Calculated properties

ZrWN in P3m1; SCAN; density of electronic states g(E) within roughly 0.2 eV on either side of the Fermi level: 0.306 states/eV per atom; mean magnitude of the group velocity on the Fermi surface: 6.408 10⁵ m/s
ScB3N4 in Imm2; PBE+D3(BJ); density of electronic states g(E) within roughly 0.2 eV on either side of the Fermi level: 0.194 states/eV per atom